Calculated properties

| Crystal | Symmetry | System | Functional | Average volume per atom [Å^3/atom] |
|---|---|---|---|---|
| MgLaPd2Si | I-4m2 | - | DFT (r2SCAN) | 19.8 |
| GeO₄Ti | #119 | +2% biaxial strain in the (001) plane | PET-OMAD-S (machine-learned potential) | 11.2 |
| AuTa | #221 | 1 + 1 superlattice | DFT (PBEsol) | 17.4 |
| ordered Mg₀.₅Hg₀.₅SnP₂ | #82 | - | DFT (r2SCAN) | 25.2 |
| Ta3B2S | P63/mmc | - | DFT (PBEsol) | 13.1 |
| chalcopyrite As₂GeMg | - | - | DFT (LDA) | 24.0 |
| BiHgSbSn | #160 | - | PET-OMat-S (machine-learned potential) | 38.7 |
| RuRh3Al4 | Pmmm | - | SevenNet-l3i5 (machine-learned potential) | 13.5 |